r²SCAN+rVV10 gives a shorted TiN/KNbO3/TiN ferroelectric capacitor (tetragonal P4mm film, all layers (001)-oriented) (17 cation planes thick, ending in KO, rock-salt TiN strained to fit the film, started as one domain, polarity named as it started, planes counted from the interface that the polarization points away from) (remark: not checked against measurements; the electrode is strained by up to 6.0%; the film split into two opposed domains, so its polarization and field are only means) an out-of-plane polar cation-anion offset in cation plane 13 of -0.08 Å, an out-of-plane polar cation-anion offset in cation plane 14 of -0.15 Å, an out-of-plane polar cation-anion offset in cation plane 15 of -0.13 Å, an out-of-plane polar cation-anion offset in cation plane 16 of -0.19 Å and an out-of-plane polar cation-anion offset in cation plane 17 of -0.38 Å.